Calculated properties

Formula  Case  Theory  Remark  Vertical -2→-1 transition level above the VBM of monoclinic HfO₂ [eV]  Reorganisation energy released in charge state -1 after vertical charge transition from -2 [eV]  Offset ΔQ of the potential energy minima in the configuration coordinate diagram, -1/-2 [amu^½ Å]
an O vacancy near the interface of monoclinic HfO2(001) on amorphous SiO2  1.5 Å into the monoclinic HfO2 from interface 1, at a site bonded to 3 Hf  HSE06  one site in one model; one charge is only metastable; this method missed its lab check  4.91  0.98  6.2